Calculated properties

formula; symmetry; system; functional; remark; result
Sr2CN2F2; #164; -; PET-MAD-S 1.6 (machine-learned potential); -; "VRH shear modulus G 14.60 GPa; Hill-averaged Young's modulus 40.92 GPa; elastic stiffness coefficient c11 102.5 GPa; elastic stiffness coefficient c12 43.20 GPa; elastic stiffness coefficient c13 52.06 GPa; elastic stiffness coefficient c33 127.1 GPa"
C16H12O2; #4; -; HSE06+D3; -; ⟨d_NN⟩ (O site, 2-fold coordination) 1.369 angstrom
W2CrTe4Se2; P3m1; -; DFT-r2SCAN; doubtful: it includes the strain energy of another functional's geometry; heat of formation -0.2 eV atom⁻¹
PICl6; #113; at a pressure of 8 GPa; TASK; -; median ħω of optical transitions 9.455 eV